compound, space group, functional, result
Pd2Cu5Au2, C2/m, DFT (r2SCAN), states at the Fermi level per eV per atom of its element (Pd 4d) 0.27; states at the Fermi level per eV per atom of its element (Cu 3d) 0.11; states at the Fermi level per eV per atom of its element (Au 5d) 0.085
Sr2Ir2Si2B, C2/m, DFT (r2SCAN), states at the Fermi level per eV per atom of its element (Sr 4d) 0.29; states at the Fermi level per eV per atom of its element (Ir 5d) 0.28; states at the Fermi level per eV per atom of its element (Si 3p) 0.30; states at the Fermi level per eV per atom of its element (B 2p) 0.16
Li4Si2H, Cmmm, DFT (r2SCAN), states at the Fermi level per eV per atom of its element (Si 3p) 0.22; states at the Fermi level per eV per atom of its element (H 1s) 0.024
SrFe2Si2, Fddd, DFT (r2SCAN), states at the Fermi level per eV per atom of its element (Sr 4d) 0.19; states at the Fermi level per eV per atom of its element (Fe 3d) 0.82; states at the Fermi level per eV per atom of its element (Si 3p) 0.11
LaPd2In2, P21/m, DFT (r2SCAN), states at the Fermi level per eV per atom of its element (La 5d) 0.81; states at the Fermi level per eV per atom of its element (La 4f) 0.081; states at the Fermi level per eV per atom of its element (Pd 4d) 0.18; states at the Fermi level per eV per atom of its element (In 5s) 0.045; states at the Fermi level per eV per atom of its element (In 5p) 0.53
YMg4Pt5, P4/mmm, DFT (r2SCAN), states at the Fermi level per eV per atom of its element (Y 4d) 0.35; states at the Fermi level per eV per atom of its element (Pt 5d) 0.15
Co19Si8B4, C2, DFT (r2SCAN), states at the Fermi level per eV per atom of its element (Co 3d) 0.36; states at the Fermi level per eV per atom of its element (Si 3p) 0.12; states at the Fermi level per eV per atom of its element (B 2p) 0.089
Ti6ZnBi, Pm-3, DFT (r2SCAN), states at the Fermi level per eV per atom of its element (Ti 3d) 1.53; states at the Fermi level per eV per atom of its element (Zn 3d) 0.038; states at the Fermi level per eV per atom of its element (Bi 6s) 0.015; states at the Fermi level per eV per atom of its element (Bi 6p) 0.16
PtCuAg, P3m1, DFT (r2SCAN), states at the Fermi level per eV per atom of its element (Pt 5d) 0.52; states at the Fermi level per eV per atom of its element (Cu 3d) 0.11; states at the Fermi level per eV per atom of its element (Ag 4d) 0.040
Hf3Rh2Zn3, P-62m, DFT (r2SCAN), states at the Fermi level per eV per atom of its element (Hf 5d) 0.75; states at the Fermi level per eV per atom of its element (Rh 4d) 0.25; states at the Fermi level per eV per atom of its element (Zn 3d) 0.010
GeTaS3, Pnma, r²SCAN+rVV10, states at the Fermi level per eV per atom of its element (Ge 4s) 0.033; states at the Fermi level per eV per atom of its element (Ge 4p) 0.15; states at the Fermi level per eV per atom of its element (Ta 5d) 0.92; states at the Fermi level per eV per atom of its element (S 3p) 0.13
BaSc2P2, P-3m1, r²SCAN+rVV10, states at the Fermi level per eV per atom of its element (Ba 5d) 0.74; states at the Fermi level per eV per atom of its element (Sc 3d) 0.80; states at the Fermi level per eV per atom of its element (P 3p) 0.034